According to PBE, Cd$_{2}$InGaO$_{5}$ [P6$_{3}$/mmc] (biaxially strained by +0.8% in the (10$\bar{1}$0) plane) has an E(ε) − E(0) of 0.815 meV per atom and a direction-averaged in-plane stress σ$_{ip}$ (positive for tension) of 1.264 GPa.
At the PBE level, CoAl$_{7}$ [Pmmm] (biaxially strained by +0.5% in the (001) plane) shows an average DOS within approximately ±0.2 eV of the Fermi level of 0.371 states/eV per atom, an E(ε) − E(0) of 0.423 meV per atom and a direction-averaged in-plane stress σ$_{ip}$ (positive for tension) of 0.949 GPa.
At the SevenNet-0 (machine-learned potential) level, HgMg$_{3}$S$_{4}$ [P3m1] shows an elastic stiffness c44 of 17.35 GPa, a ν$_{VRH}$ of 0.339, a longitudinal sound velocity v$_{l}$ (polycrystalline) of 4.656 km s⁻¹, a speed of sound (shear waves, polycrystal) of 2.297 km s⁻¹ and a Debye temperature Θ$_{D}$ from the average sound velocity of 265.9 K.
According to AM05, Ta$_{2}$NbN$_{3}$ [P$\bar{6}$2m] has a calculated band gap of 0.00 eV.
At the LAK level, LuLaPCl [R3m] shows a calculated band gap of 0.00 eV.
According to PBE, LaLuAl$_{2}$O$_{6}$ [I$\bar{4}$2m] (under an applied pressure of 3 GPa) (remark: without LO-TO splitting) has a highest-frequency Γ mode without LO–TO splitting of 752 cm^-1.
According to r2SCAN, TiSn3O8 [Pmmm] (remark: doubtful: it includes the strain energy of another functional's geometry) has an E$_{f}$ of -2.01 eV/atom.
According to SevenNet-l3i5 (machine-learned potential), In$_{2}$AsSb [P$\bar{4}$m2] (under an applied pressure of 1.5 GPa) (remark: without LO-TO splitting) has a highest-frequency Γ mode without LO–TO splitting of 192 cm^-1.
At the PBE+D3(BJ) level, Al$_{4}$Se$_{3}$S [P3m1] shows an E$_{f}$ of -0.71 eV/atom.
At the PBE level, CrTaSe$_{4}$ [Cmmm] shows an average DOS within approximately ±0.2 eV of the Fermi level of 0.420 states/eV per atom, an electron spin polarization in an energy window around E$_{F}$ of 47.19 % and a largest on-site spin moment of 2.442 μB.
Measurements on Sn (β-Sn, I41/amd) find a highest zone-centre phonon of 132.5 cm⁻¹ (Γ5 mode, neutron scattering). At the GFN1-xTB (tight binding) level, elemental tin [P6$_{3}$/mmc] (remark: without LO-TO splitting) shows a highest-frequency Γ mode without LO–TO splitting of 221 cm^-1.
According to PBE, LaYBr$_{3}$Cl$_{3}$ [P$\bar{6}$] (biaxially strained by +1.5% in the (0001) plane) has a lattice parameter a of 7.974 Å, a unit-cell parameter c of 4.146 Å, a density ρ of 4.175 g cm⁻³, an average nearest-neighbor distance ⟨d$_{NN}$⟩ of 2.925 Å, a shortest La–neighbor distance in the first coordination shell of 3.035 Å and a longest La bond length in the first coordination shell of 3.175 Å.